First-principles data

PBEsol+D3 run on monoclinic Bi2Sb2Se3Te3 [C2/m], freestanding sheet, 1 layer finished: ionisation energy = 5.33 eV